GaIn$_{3}$Sb$_{4}$ (I$\bar{4}$2m, No. 121), uniaxial strain ∥ [110]: +2% | PBEsol | V/N 33 Å3/atom
Cd6BeS3Te4 (R3m), at 2 GPa | PBEsol | V/N 27 Å3/atom